Computed values

When Y2PS (space group P4/mmm) is calculated with r2SCAN meta-GGA, the ε_1 at 633 nm is 1.5 and the Im(ε) at 633 nm is 1.7.
We ran r2SCAN meta-GGA on PuReB4 (space group Pbam) and found that its net magnetization is 0.00 μB per atom.